Simulation summary

With r2SCAN+rVV10, we obtain for beta-potassium bismuth sulfide a vibrational free energy F_vib at T = 50 K of 26 meV per atom, a vibrational free energy F_vib at T = 100 K of 21 meV per atom, a vibrational free energy F_vib at T = 200 K of -2 meV per atom, a vibrational free energy F_vib at T = 298 K of -36 meV per atom, a vibrational free energy F_vib at T = 600 K of -185 meV per atom and a vibrational free energy F_vib at T = 1000 K of -441 meV per atom.

Calculations on ScGaAl₂O₆ (scandium gallium aluminum oxide) (#15) with DFT (r2SCAN) yield a Fröhlich coupling constant α for electrons of 1.83, an E_b (electron polaron) of 150 meV, an electron polaron effective mass of 0.67 m₀, a Fröhlich electron-phonon coupling parameter for holes of 4.66, a polaron binding energy E_p (holes) of 403 meV and a mean energy of the longitudinal polar phonons of 80 meV.